Y3Tl [Pm-3m] by PET-OMat-S (machine-learned potential) => mean atomic volume 29.0 A^3/atom
monoclinic C8H8BrNO2 [P21], +6.75% shear strain between [100] and [010] by PET-OMat-S+D3(BJ) (machine-learned potential) => energy difference ΔE with respect to the unstrained lattice 0.852 meV atom⁻¹, stress in shear 0.334 GPa
tetragonal Pd-In compound Pd8In [I4/mmm] by GGA-PBEsol => DOS within ~0.2 eV of EF 1.143 states/eV per atom
monoclinic Fe-Pt-Pd compound FePt2Pd6 [C2/m], +4.5% shear strain between [001] and [010] by r²SCAN => DOS within ~0.2 eV of EF 0.894 states/eV per atom, spin polarization near EF -23.16 %, max. atomic spin moment ms 3.609 μB, energy difference ΔE with respect to the unstrained lattice 8.793 meV atom⁻¹, stress in shear 4.219 GPa
tetragonal cobalt iron arsenide (CoFeAs) [P4/nmm] by PET-OMat-S (machine-learned potential) => E_form -0.12 eV per atom
trigonal copper chromium gallium oxide (Cu2CrGaO4) [P-3m1], spins up-up-down by r2SCANh => net magnetization 0.12 μB/atom
tetragonal magnesium gold aluminum telluride (Mg2AuAlTe4) [I-42m] by evGW0@PBEsol => computed minimum direct band gap 2.213 eV
trigonal magnesium lead tin sulfide (MgPb3Sn2S6) [P3m1] by GGA-PBEsol => elastic tensor component C44 48.67 GPa, Poisson's ratio νH in the Hill approximation 0.280, polycrystalline longitudinal sound velocity 4.107 km s⁻¹, S-wave velocity of the polycrystalline material 2.271 km s⁻¹, elastic Debye temperature θD 262.4 K
cubic perovskite barium metasilicate [Pm-3m] by GGA-PBEsol => relative permittivity εr (electronic contribution, averaged over directions) 4.693, mean long-wavelength refractive index 2.166, birefringence (ne − no) 0.000 [observed: BaSiO3 (P212121): refractive index = 1.67]
tetragonal sodium indium gallium selenide (Na2InGaSe4) [I-4] by GGA-PBEsol => bulk elastic modulus 26 GPa
cubic Ca-Zr-Ir-Al compound CaZrIrAl [F-43m] by mTASK => harmonic average of the effective mass of holes over crystal directions 0.638 mₑ
monoclinic Ag-Cu-In compound Ag2CuIn4 [C2/m], at 1 GPa by r²SCAN => lattice constant a 12.44 Å, b lattice parameter 4.341 Å, unit-cell edge length c 5.734 Å, density 8.398 g/cm^3, nearest-neighbor distance averaged over all atoms 2.675 Å
Pt3S2Te2Se2, free-standing 2D crystal by PBE0@PBE => computed minimum direct band gap 1.977 eV
rhombohedral Fe-Ni compound FeNi6 [R-3m] by MACE-MPA-0 (machine-learned potential) (remark: without LO-TO splitting) => ω_max(Γ) 282 cm^-1
NbV2Se4Te2 [P3m1] by TM => computed E_gap 0.00 eV
trigonal niobium molybdenum nitride (NbMoN2) [P-3m1] by PET-OMat-S (machine-learned potential) => mean atomic volume 10.6 A^3/atom
Cs3Ag2I [P4/mmm] by MACE-MPA-0+D3(BJ) (machine-learned potential) => elastic tensor component C44 7.72 GPa, Poisson's ratio νH in the Hill approximation 0.224, polycrystalline longitudinal sound velocity 2.076 km s⁻¹, S-wave velocity of the polycrystalline material 1.238 km s⁻¹, elastic Debye temperature θD 115.8 K
triclinic C20H16Br4FeS8Se8 [P-1], -0.8% biaxial strain in the (010) plane by r2SCAN+D3(BJ) => maximum first-shell bond length around iron 2.378 Å, out-of-plane strain ε⊥ for the (010) orientation 0.844 %
monoclinic Rb2In2As2O [C2/m] by r²SCAN => strong-absorption onset (α = 10 μm⁻¹) 2.327 eV, 589 nm reflectivity 26.53 %, optical constant n at 589 nm 3.095, absorption index k at 589 nm 0.289, optical constant n at 193 nm 1.297, absorption index k at 193 nm 1.775
rhombohedral copper indium tin oxide (CuInSn2O6) [R3], +1% uniaxial strain along [11-20] by r²SCAN => mean atomic volume 12.5 A^3/atom
rhombohedral rubidium lanthanum selenide (RbLaSe2) [R-3m] by LMBJ => harmonic average of the effective mass of holes over crystal directions 0.929 mₑ
Zr3Ti2VNi2 [C2] by PET-OMat-S (machine-learned potential) => E_form -0.07 eV per atom
SrSb4O6Br2 [I4/mmm], +1.5% biaxial strain in the (001) plane by r2SCAN+D3(BJ) => mean atomic volume 17.9 A^3/atom
tetragonal hafnium niobium nitride (Hf4NbN4) [I4/m], at 20 GPa by r²SCAN => lattice constant a 6.883 Å, unit-cell edge length c 4.434 Å, density 13.64 g/cm^3, nearest-neighbor distance averaged over all atoms 2.166 Å, shortest Hf nearest-neighbour distance 2.162 Å, maximum first-shell bond length around hafnium 2.217 Å
trigonal TiMoS2Se2 [P3m1], -1.5% uniaxial strain along [11-20] by r2SCAN+D3(BJ) => DOS within ~0.2 eV of EF 0.225 states/eV per atom, energy difference ΔE with respect to the unstrained lattice 2.081 meV atom⁻¹, uniaxial stress (tension positive) -2.369 GPa
Ba3CaHf2O8 [P-3m1] by HSE06 (remark: doubtful) => harmonic average of the effective mass of holes over crystal directions 2.064 mₑ
tetragonal yttrium iron boride (YFeB) [P4/nmm], at 8 GPa by LDA => DOS within ~0.2 eV of EF 0.946 states/eV per atom, max. atomic spin moment ms 0.000 μB
trigonal In4NPBi2 [P3m1] by r²SCAN (remark: doubtful: this method may have relaxed the cell to another structure than the given one) => mean atomic volume 28.4 A^3/atom
ZrPd6Bi [P4/mmm] by LDA (remark: doubtful) => DOS within ~0.2 eV of EF 0.451 states/eV per atom
orthorhombic Rb-Zr-Ti-Bi compound Rb4ZrTiBi4 [I222] by mBEEF => mean atomic volume 44.8 A^3/atom
trigonal WTiSi3C5 [P3m1] by PET-OMat-S (machine-learned potential) (remark: without LO-TO splitting) => ω_max(Γ) 806 cm^-1
SrCaPt6Al4 [P6/mmm] by r²SCAN => density 10.85 g/cm^3, nearest-neighbor distance averaged over all atoms 2.656 Å, lattice constant a 5.648 Å, unit-cell edge length c 7.789 Å, average Al-site bond length (6 nearest neighbors) 2.540 Å